DFT results

compound  system  functional  remark  log10 of the relative uptake rate on W(110) versus SiO2 at 150 °C
bare tungsten(110) versus amorphous SiO2, OH coverage 4.1 nm⁻²  initial uptake of bis(cyclopentadienyl)dimethylhafnium after the inhibitor acetylacetone (enol) (100 Pa; a layer with a one-molecule gap in each cell wherever it stays), precursor supplied at 10 Pa  transition-state theory on r²SCAN+rVV10 (no better than guessing on published processes)  this method missed its lab check on sticking probabilities; first steps on ideal surfaces, not a film's selectivity; one patch of a glass that a learned potential made; the slab has a lower form; this approach missed its lab check on selectivity; uptake on W(110) is rough  0.0